Formula; Space group; Case; Functional; Remark; Substitutional energy [eV]
HfRh6Si4; P-6m2; Ru substituting for Rh (5-fold site), 1 in 18; DFT-LDA; doubtful: it includes the strain energy of another functional's geometry; 0.62